Computed values

| Formula | Symmetry | System | Method | Result |
|---|---|---|---|---|
| Sr2InSbO6 | P21/c | 121Sb Mössbauer spectrum | r2SCAN | δIS (Sb, rel. to InSb) 8.31 mm/s; Sb Mössbauer quadrupole coupling constant e²qQ -0.32 mm/s; electric field gradient Vzz at Sb 0.73 ×10²¹ V/m²; electric field gradient asymmetry η at the antimony nucleus 0.31 |
| Mn2Fe3Sb(PO4)6 | R3, no. 146 | 121Sb Mössbauer spectrum | r2SCAN | δIS (Sb, rel. to InSb) 9.48 mm/s; Sb Mössbauer quadrupole coupling constant e²qQ 0.03 mm/s; electric field gradient Vzz at Sb -0.075 ×10²¹ V/m²; electric field gradient asymmetry η at the antimony nucleus 0.00 |
| Ca2LuSbO6 | R-3, no. 148 | 121Sb Mössbauer spectrum | r2SCAN | δIS (Sb, rel. to InSb) 8.49 mm/s; Sb Mössbauer quadrupole coupling constant e²qQ 0.51 mm/s; electric field gradient Vzz at Sb -1.16 ×10²¹ V/m²; electric field gradient asymmetry η at the antimony nucleus 0.00 |
| BaSrAuSb | F-43m, no. 216 | 121Sb Mössbauer spectrum | r2SCAN+rVV10 | δIS (Sb, rel. to InSb) 0.84 mm/s; Sb Mössbauer quadrupole coupling constant e²qQ 0.00 mm/s |